La3Pd2NiSn3 (space group P31m), Ga substituting for Sn, 1 in 9
functional: r2SCAN
substitution energy: 0.27 eV

arsenopyrite-type IrN2
functional: r2SCAN
lattice constant a: 4.855 Å
lattice constant b: 4.914 Å
lattice constant c: 4.894 Å
density: 13.17 g/cm³
mean distance to the nearest neighbour: 1.630 Å
β of the conventional cell: 108.0 °